Calculated properties

formula  space group  system  functional  remark  result
bare NiAl(110)  -  surface Al atom (bonded to 6 Ni and 4 Al, and to Mg of the adsorbate; 0.1 Å below the adsorbate-free surface's top heavy atom) beside adsorbed MgCp2 (with a ligand detached from its metal), coverage 1.08 per nm²  r²SCAN ΔSCF on r²SCAN+rVV10 geometries  its lab check passed, but had no case like this; partly dissociated, with a bond stretched by over 18%  binding energy offset of the aluminum 2p3/2 photoemission peak from the substrate's own peak -0.15 eV; Al 2p3/2 initial-state shift vs. the substrate line 0.07 eV; Al 2p3/2 core-level shift from the substrate line (final-state part only) -0.22 eV
amorphous oxide with a metal composition of In:Ga:Zn = 4:2:3  -  In atom (bonded to 6 O; 3.76 Å from the defect) at an O vacancy holding one H (charge -1; as H on metal; the missing O was bonded to 2 In and 1 Ga; nearest metals In at 1.8 Å, In at 1.8 Å, Ga at 2.1 Å, In at 3.1 Å and Ga at 3.2 Å)  LAK on r²SCAN geometries  such values missed their lab check, which had only other elements; a learned potential made the glass; it may ionize in a larger cell; metals trap two of the electrons, and in HSE06 such forms are almost never as stable as charge +1  ¹¹⁵In C_Q -122 MHz
amorphous GaZnO_x (Ga/Zn = 1/2)  -  Zn atom (with a share of the trapped electrons; neighbours O at 1.88 and 1.99 Å; nearest metal Zn at 2.40 Å; 1.77 Å from the defect) at an O vacancy holding one H (charge -1; as H on metal; the missing O was bonded to 1 Ga and 3 Zn; nearest metals Zn at 1.8 Å, Zn at 1.9 Å, Zn at 1.9 Å, Ga at 2.3 Å and Zn at 3.2 Å)  r2SCAN meta-GGA  a learned potential made the glass; metals trap two of the electrons, and in HSE06 such forms are almost never as stable as charge +1  s-electron gain inside the atomic sphere vs. the same atom with no defect 0.07
Al₃Zr (zirconium trialuminide)  I4/mmm  V_Zr-Oᵢ, Strukturbericht D0_23  r2SCAN meta-GGA  -  defect relaxation volume (200-site supercell) 0.6 Å³; d_min(defect–Al) 1.81 angstrom; O defect to vacant-site-center distance 1.75 angstrom; Q_Bader(O), defect atom -1.85 e
non-crystalline Ni₂Si  -  melt-quenched, aligned starting moments  r²SCAN on PBEsol geometries  this functional tends to overestimate metals' moments; a learned potential made the glass  average size of the atomic magnetic moments 0.00 μB; largest per-atom magnetic moment in magnitude 0.00 μB
reaction TiCp2* → Ti(Cp)* + (Cp)* on Si-terminated C49-TiSi2(021) (axes a < c < b)  -  -  r²SCAN+rVV10//rev-vdW-DF2  this method puts whole depositions too far uphill; the surface itself rearranges  ΔE_rxn (species adsorbed separately) -0.61 eV
Si(111) slab with every first-layer Si singly terminated by F  -  surface F atom (bonded to Si, and to Zr of the adsorbate; level with the adsorbate-free surface's top heavy atom) beside reacted ZrCl4 (split into Cl3FZr (with F from the slab, on F) and Cl (on Si)), coverage 0.87 × 10¹⁴ cm⁻²  PBEsol ΔSCF on r²SCAN+rVV10 geometries  its lab check passed, but had no case like this; an idealized termination; other products may be lower  F 1s binding energy (referenced to the vacuum level of the adsorbate-free surface, calibrated to one measured line) 692.29 eV
HfSiO4  I41/amd  P on Si's site next to a vacancy of Hf, charge 0, spin 1/2, about C1 symmetry, nucleus: O with 1 Si at 1.63 Å and 2 Hf at 2.11 to 2.26 Å, 2.85 Å from the atom with the most spin  HSE06 hybrid DFT  this charge is never the stable one  p-projected spin magnetization within the atom's PAW sphere 0.013 electrons
isolated In adatom on Cu(100)  -  -  transition-state theory on RPBE with r²SCAN+rVV10's prefactor  the same calculation in r2SCAN+rVV10 missed its lab check on barriers; the prefactor is assumed, and may be tenfold off  exchange rate per path with a surface atom at 25 °C 0.19 s⁻¹; exchange rate per path with a surface atom at 100 °C 78 s⁻¹; exchange rate per path with a surface atom at 250 °C 77000 s⁻¹; exchange rate per path with a surface atom at 400 °C 3.5e+06 s⁻¹
the reaction HCOOH* → COOH* + H* on Ru(0001) precovered with 5.9 O per nm²  -  1.02 nm² cell  r²SCAN+rVV10//rev-vdW-DF2  not checked against measurements  ΔE_rxn (species adsorbed separately) -0.13 eV
cyclo-CCCHCHCH adsorbed on the Si/Ti-terminated Ti₅Si₃(0001) surface  -  -  rev-vdW-DF2  the program warned about an electronic state  shortest C-Ti distance (adsorbate C, surface Ti) 2.12 angstrom; shortest C-Si distance (adsorbate C, surface Si) 1.97 angstrom; longest C-C bond length in the adsorbate 1.47 angstrom; d_max(C-H) within the adsorbate 1.10 angstrom
surface step Mo(C₆H₆)(ads) → Mo(ads) + C₆H₆(ads) on Mo₅Si₃(110) with Si termination  -  -  RPBE//rev-vdW-DF2  only an estimate, as no saddle converged; the top lies below the separated reactants or products  activation barrier relative to the adsorbed reactant 1.66 eV